compound  space group  case  method  lattice thermal conductivity [W/m·K]  isotopically pure κ_ph [W/m·K]  phonon thermal conductivity κ_ph in grains of size 100 nm [W/m·K]  phononic thermal diffusivity [mm²/s]  heat capacity at constant volume (C_v) [MJ/(m³ K)]  heat-capacity-weighted phonon–phonon linewidth in per cent of frequency
Zr(PO4)F  C2/c  300 K  r2SCAN  4.8  4.8  3.6  2.3  2.05  2.3
Pt2SnS6  C2/m  300 K  r2SCAN+rVV10  34  35  14  19  1.77  0.53